Calculated properties

bare Rh(111), F atom (bonded to 2 Rh of the surface) of reacted NF3 (split into N (on Rh) and 3 × F (on Rh)), coverage 1.01 per nm² / r²SCAN+rVV10 (remark: other products may be lower) / shortest adsorbate–surface F–Rh distance: 2.12 Å / length of the longest bond from fluorine to surface rhodium: 2.13 Å / perpendicular height above the outermost heavy atom of the adsorbate-free substrate: 1.7 Å